Co8W [I4/mmm]; MACE-MPA-0 (machine-learned potential); C44: 153.6 GPa; Poisson's ratio (Voigt–Reuss–Hill average): 0.276; polycrystalline longitudinal sound velocity: 5.890 km/s; S-wave velocity of the polycrystalline material: 3.277 km/s; elastic Debye temperature θD: 485.1 K
Al4GaAs4Sb [F222], B_{Al} center (next to 2 As and 2 Sb), substituted fraction x = 1/12; HSE06 hybrid DFT; theoretical largest Eg near the Fermi energy: 1.452 eV; theoretical HOMO-LUMO gap: 1.452 eV
CsH2N [P2_1/m]; SevenNet-l3i5 (machine-learned potential) (remark: doubtful: it relaxed to a cell whose proportions differ from the given one's by over 8%); volume per atom: 20.3 Å³/atom
Na4AgI5 [R-3m], (11-20) surface, 4.5 Å film; HSE12; theoretical E_gap: 4.20 eV
SnMg2GeN4 [Pc], Cu_{Mg} center (site 1 of 2), 25% Cu substitution; DFT (PBEsol); theoretical largest Eg near the Fermi energy: 0.766 eV; theoretical HOMO-LUMO gap: 0.000 eV
inverse perovskite AlCe3C; r2SCAN meta-GGA; electronic density of states near the Fermi level (within about 0.4 eV): 1.354 states/eV per atom; spin polarization near EF: 54.21 %; largest single-site spin moment (m_max): 0.692 μB
Mo2Hf2C3Si [P3m1]; r²SCAN-L (remark: doubtful: it includes the strain energy of another functional's geometry); ΔEf: -0.51 eV per atom
A15 AuV3, Al_{V} center, substituted fraction x = 1/24; DFT (PBEsol); electronic density of states near the Fermi level (within about 0.4 eV): 1.294 states/eV per atom
ZnMgNa4Cl4Br4 [Immm]; PET-OMat-S (machine-learned potential); ΔEf: -1.68 eV per atom
Zr2Ni2P3 [P-1], Au substituting for Ni (site 1 of 2), 1 in 8; DFT (PBEsol); electronic density of states near the Fermi level (within about 0.4 eV): 0.423 states/eV per atom
Cd2Mg2S3Se (010) [Cm], film thickness 10.3 Å; DFT (PBEsol); EA: 3.89 eV
fergusonite YNbO4 [C2/c], Sr substituting for Y, 1 in 8; r2SCAN meta-GGA; length of lattice vector a: 7.152 Å; lattice parameter b: 11.06 Å; unit-cell parameter c: 5.116 Å; average distance from the impurity site to the 8 nearest atoms: 2.503 Å; relative change in volume per atom: 1.771 %